silicon vacancy close to the Si(110)/SiO₂ interface, Si side of interface 1, 2.9 Å in, site bound to 4 Si
functional: TASK
remark: one site in one model; a nearby site is lower; a lower state of another sort isn't counted; the same calculation in HSE06 missed its lab check
transition level above valence band of Si (-1/-2): 0.90 eV